DFT results

Calculations on monoclinic intermetallic CaAu$_{11}$Sn [C2/m] with r2SCAN yield an absorption of a small sphere in water (400 to 700 nm) of 25 μm²/μm³ and an absorption of a small sphere in water (700 to 1350 nm) of 3.1 μm²/μm³. Calculations on trigonal intermetallic TiW$_{3}$Fe$_{8}$ [P3m1] with r2SCAN yield an electrons per atom (filled shells, Ti 3d) of 2.9, a band centre from the Fermi level (filled shells, Ti 3d) of -1.95 eV, an electrons per atom (filled shells, W 5d) of 5.1, a band centre from the Fermi level (filled shells, W 5d) of -2.52 eV, an electrons per atom (filled shells, Fe 3d) of 6.7 and a band centre from the Fermi level (filled shells, Fe 3d) of -2.75 eV. Calculations on C20H28CoNa2O26 [P-1] with HSE06 yield a calculated band gap of 2.85 eV. Calculations on trigonal intermetallic TiTa$_{4}$Nb [P-3m1] with r2SCAN yield a wavelength (dip in reflectance) of 540 nm and a reflectance (dip in reflectance) of 38 %.